Computed values

CaMg14Zr (P4/mmm), neutral Ca-on-Mg antisite (site 4 of 5), 32-atom cell, from the pure elements / r2SCAN+SOC (remark: doubtful: it includes the strain energy of another functional's geometry) / formation energy E_f 0.31 eV
monoclinic Sc3AsTe2 (C2/c, monoclinic), neutral Te on the Sc site (TeSc) (site 2 of 2), pure-element reservoirs, 36-atom supercell / r2SCAN+rVV10+SOC (remark: doubtful: it includes the strain energy of another functional's geometry) / formation energy E_f 2.96 eV
orthorhombic Nb2CN (Imm2, orthorhombic), (100) surface plane, 4.5-Å-thick slab / r2SCAN / nearest-neighbor distance averaged over all atoms 2.094 Å / distance between the top and bottom atomic planes of the slab 2.778 Å / minimum interatomic distance 2.020 Å
orthorhombic SnGeSSe (Pmmn, orthorhombic), (100) surface plane, 6.0-Å-thick slab / r2SCAN (remark: doubtful: it includes the strain energy of another functional's geometry) / surface energy γ 0.49 J/m^2
monoclinic CaV3O8 (C2/m, monoclinic), (110) surface plane, 9.3-Å-thick slab / r2SCAN+rVV10 / surface energy γ 1.16 J/m^2
HgSrO2 (R-3m) / LDA / calculated band gap 2.18 eV
monoclinic ScIn2AlGaN5 (Cm, monoclinic) / r2SCAN+SOC (remark: doubtful) / hole effective mass (harmonic mean over directions) 0.655 m0
L10 FeNi, (110) surface plane, 5.2-Å-thick slab / LDA / workfunction 4.62 eV